Calculated properties

clean TiN(100), surface Ti atom (bonded to 5 N, and to O of the adsorbate; level with the adsorbate-free surface's top heavy atom) beside intact adsorbed N2O, coverage 0.86 per nm² by r2SCAN ΔSCF on r2SCAN+rVV10 geometries (remark: its lab check passed, but had no case like this; its calibration, in a metal, may not carry over; at best metastable, as a reacted form is lower) -> Ti 2p3/2 core-level binding energy relative to E<sub>F</sub> (calibrated against one experimental peak) 455.13 eV
clean (0001)-oriented α-Al<sub>2</sub>O<sub>3</sub> surface, surface O atom (bonded to 3 Al, and to Si of the adsorbate; 0.1 Å below the adsorbate-free surface's top heavy atom; one of 2 alike) beside reacted trisilylamine (split into H8NSi3 (on Al and O) and H (on Al)), coverage 0.73 per nm² by r2SCAN ΔSCF on r2SCAN+rVV10 geometries (remark: its lab check passed, but had no case like this; other products may be lower) -> O 1s core-level binding energy (CLBE, from the surface's pre-adsorption vacuum level, aligned to one measured peak) 536.38 eV, O 1s binding energy shift relative to the substrate peak 1.04 eV, initial-state component of the O 1s binding energy shift with respect to the substrate line 0.86 eV, screening component of the substrate-referenced oxygen 1s binding-energy shift 0.18 eV